Calculated properties

Within RPBE ΔSCF on r2SCAN+rVV10 geometries, an N atom (bonded to 2 C and Hf, and to Ta of the surface; N-C 1.47 to 1.48 Å, N-Hf 2.13 Å, N-surface Ta 2.37 Å) of intact adsorbed Hf(NEtMe)4 on bare cubic TaN(100), distorted (coverage 0.65 per nm²) (remark: its lab check passed, but had no case like this; the thin slab distorts; the surface is metastable, as it has a lower form; the slab is probably too thin, so it may be 0.4 eV off; the hole is probably overscreened in this small cell) is found to have a BE(N 1s) relative to the Fermi edge with single-line experimental calibration of 399.73 eV and a XPS chemical shift of N 1s from the substrate component of 1.28 eV.
Within RPBE, ZrN in Fm-3m (in tension along [211], other stresses relaxed) (remark: the same calculation in r2SCAN missed its lab check) is found to have an ideal tensile strength (first maximum of the true stress) of 30.5 GPa.
Within r2SCAN ΔSCF, Al on Ga's site next to Hf on Ga's site in beta-Ga2O3 in C2/m (charge +1, on the Ga site with 6 O at 1.94 to 2.07 Å, atom: Hf with 6 O at 2.01 to 2.16 Å, part of the defect) (remark: such values missed their lab check, which had only other elements; the frozen core may make Hf's shifts 10 to 20% too large) is found to have a Hf 4f binding energy minus that of hafnium substituting for gallium in charge state +1 of 0.03 eV, an initial-state term of ΔEB(Hf 4f) (reference: Hf on the Ga site, defect charge +1) of 0.02 eV and a final-state relaxation contribution to the Hf 4f BE shift (reference: Hf on the Ga sublattice at charge +1) of 0.01 eV.
The recoil ejection of HfF from the surface of fluorinated m-HfO2(001) with a bridging-F coverage of 7.6 nm⁻², subsequently modified by exchanging O for 2 F at 0.9 nm⁻² (collective outward surface-normal recoil of 27.05 eV on HfF with its co-shared ligands, 5 Hf-O, 1 Hf-F and 1 F-Hf substrate bonds, Hf 2.23 Å below the highest atom, 1.06 nm² cell, 0 K, one trajectory, ejecta = kicked atoms and ligands that came along, less those that separated) was studied in r2SCAN molecular dynamics, where its F_max, restoring force on the departing fragment equals 8.08 eV/Å and its rise of the departing fragment at the greatest force equals 0.60 angstrom.
A C atom (bonded to H, 2 C and Hf; one of 10 alike) of intact adsorbed HfCp2Cl2 on clean Co(0001) (coverage = 1.19/nm2) was studied in r2SCAN ΔSCF on r2SCAN+rVV10 geometries (remark: not checked against measurements; the hole is probably overscreened in this small cell; a charge-transfer final state, so the main line may lie higher), where its core-level C 1s binding-energy shift (relative to C bonded to H, 2 C and Hf in gaseous HfCp2Cl2, after adding the adsorbate-free surface's work function) equals -0.41 eV and its final-state (screening) part of the C 1s shift (relative to C bonded to H, 2 C and Hf in gaseous HfCp2Cl2, after adding the adsorbate-free surface's work function) equals -1.93 eV.
A C atom (in CH3; bonded to 3 H, and to Ge of the surface) of reacted InMe3 (split into C2H6In (on Ge) and CH3 (on Ge)) on hydrogen-passivated Ge(100)-2×1 surface with a single H on every dimer atom (coverage = 0.78/nm2) was studied in HSE06 ΔSCF on r2SCAN+rVV10 geometries (remark: not checked against measurements; other products may be lower), where its EB(C 1s) − EB(C 1s, C bonded to 3 H and In in gas-phase InMe3) equals -0.28 eV.
Within binary-encounter-Bethe (BEB) theory on G0W0 levels//ωB97X-D3(BJ), gaseous NiHF (name: fluorohydridonickel) (remark: not checked against measurements) is found to have a maximum total electron-impact ionization cross section of 5.06 Å² and an electron energy at the peak of the ionisation cross section of 114 eV.
diffusion of the Si self-interstitial along the coincidence interface of Si-terminated CoSi2(111) with Ti(0001) (7:12 interface supercell, azimuthal rotation 10.9°, misfit strain of -2.2% and -2.2% taken up by Ti) was studied in RPBE (remark: the same calculation in r2SCAN missed its lab check; an idealized interface; may depend on the cell's width; metastable, as the host can rebuild around the defect; the defect probably lies lower away from the interface; not relaxed in its magnetic state; the defect's lowest form includes an antisite, and might come apart; the interface was relaxed in a higher electronic state), where its segregation energy relative to the same defect in bulk CoSi2 (negative = favourable) equals -1.14 eV.